{"formula": "amorphous SiO2", "case": "one Ar atom", "xc": "transition-state theory on PBE0-D3(BJ) on r2SCAN+rVV10 geometries", "remark": "not checked against measurements; a learned potential made the glass; uncertain by an order of magnitude or more", "lg P at 25 °C (permeability P in mol/(m·s·Pa), dilute permeant, median over 5 cells)": -34.8, "lg P at 200 °C (permeability P in mol/(m·s·Pa), dilute permeant, median over 5 cells)": -27.1, "lg P at 400 °C (permeability P in mol/(m·s·Pa), dilute permeant, median over 5 cells)": -23.2, "lg P at 900 °C (permeability P in mol/(m·s·Pa), dilute permeant, median over 5 cells)": -19.3}